Computed values

Q: What does harmonic transition-state theory on rev-vdW-DF2 give for the reaction Ru(chd)(CO)3* → Ru(chd)(CO)2* + CO* on Ru(0001) precovered with 3.8 NH per nm² (1.59 nm² cell, chd: 1,3-cyclohexadiene) (remark: this method missed its lab check on clean surfaces' barriers; may be too fast, as any rise to the separated fragments isn't counted)?
A: The log10 k$_{fwd}$ (s⁻¹) at 200 °C is 12.2, the log10 k$_{fwd}$ (s⁻¹) at 300 °C is 12.3, the log10 k$_{fwd}$ (s⁻¹) at 400 °C is 12.4 and the log₁₀ of the reaction probability per gas-surface collision at 300 °C, without blocking by the layer is 0.0.

Task: estimate the harmonic transition-state theory on r2SCAN+rVV10//rev-vdW-DF2 result for the surface reaction CCHC(C)O* + O* ⟶ CCC(C)O* + OH* on the Mo(110) slab (remark: the same calculation in rev-vdW-DF2 missed its lab check on barriers).
Answer: log₁₀(k$_{1}$/s⁻¹), forward step, per site with θ = 1 for each adsorbed reactant, T = 200 °C -8.0, log₁₀(k$_{1}$/s⁻¹), forward step, per site with θ = 1 for each adsorbed reactant, T = 300 °C -4.3, log₁₀(k$_{1}$/s⁻¹), forward step, per site with θ = 1 for each adsorbed reactant, T = 400 °C -1.7 and log₁₀(k_−1/s⁻¹), reverse step, per site with θ = 1 for each reacting adsorbate, T = 300 °C 5.3